First-principles data

| formula | symmetry | theory | computed band gap [eV] |
|---|---|---|---|
| C14H14N4O6 | P-1 | HSE06+D3 | 3.57 |